Simulation summary

Within r2SCAN0, SnGeSe4 [P-42c] is found to have a calculated band gap of 2.1 eV.